Calculated properties

compound & method & remark & result \\
\hline
TiN/AlN (9 ML)/GaN at −2.4% strain with In in channel monolayer 4 & GGA-PBEsol & planes in order from the GaN & sheet electron density 18.3 10¹²/cm²; average potential barrier height 1.93 eV; buckling of the flattest nitride plane 0.60 angstrom; depth of the channel electron gas 7.94 angstrom; subband splitting energy 1.18 eV \\
−1%-strained heterostructure on GaN with the barrier sequence (AlN)_11(GaN)_2, a top contact of HfN and In incorporated in channel plane 3 & LDA & planes in order from the GaN & sheet electron density 39.1 10¹²/cm²; buckling of the flattest nitride plane 0.55 angstrom; depth of the channel electron gas 5.41 angstrom; subband splitting energy 1.12 eV \\
NbN on nitride planes Al·Al·Al·Al·Ga·Ga on GaN at +0% strain, In in channel plane 2 & LDA & planes in order from the GaN & sheet electron density 6.58 10¹²/cm²; average potential barrier height 1.57 eV; buckling of the flattest nitride plane 0.55 angstrom; depth of the channel electron gas 3.56 angstrom; subband splitting energy 0.808 eV \\
Hf on nitride planes Al·Al·Al·Al·Al·Al·Al·Al·Al·Al·Al·Al·Al·Al on GaN at −2.4% strain, In in channel plane 3 & LDA & planes in order from the GaN & sheet electron density 40.2 10¹²/cm²; average potential barrier height 1.70 eV; buckling of the flattest nitride plane 0.58 angstrom; depth of the channel electron gas 5.52 angstrom; subband splitting energy 1.26 eV \\
NbC on 14 monolayers of aluminum nitride on GaN at a strain of −2% with indium in channel monolayer 4 & LDA & planes in order from the GaN & sheet electron density 25.3 10¹²/cm²; average potential barrier height 2.23 eV; buckling of the flattest nitride plane 0.58 angstrom; depth of the channel electron gas 7.69 angstrom; subband splitting energy 1.15 eV \\
Zr on nitride planes Al·Al·Al·Al·Al·Al·Al·Al·Al·Ga on GaN at +0.5% strain, In in channel plane 4 & GGA-PBEsol & planes in order from the GaN & sheet electron density 33.8 10¹²/cm²; average potential barrier height 1.42 eV; buckling of the flattest nitride plane 0.55 angstrom; depth of the channel electron gas 7.38 angstrom; subband splitting energy 0.963 eV \\
TiC/(AlN)_10/GaN heterostructure (ε = +0%, In position: channel plane 2) & LDA & planes in order from the GaN & sheet electron density 13.5 10¹²/cm²; average potential barrier height 2.24 eV; buckling of the flattest nitride plane 0.55 angstrom; depth of the channel electron gas 3.52 angstrom; subband splitting energy 0.819 eV \\
Sc on nitride planes Al·Al·Al·Ga·Al·Ga·Al·Ga·Al·Ga·Al·Ga·Al on GaN at +0% strain, In in channel plane 6 & LDA & planes in order from the GaN & sheet electron density 24.2 10¹²/cm²; average potential barrier height 0.891 eV; buckling of the flattest nitride plane 0.54 angstrom; depth of the channel electron gas 11.3 angstrom; subband splitting energy 0.662 eV \\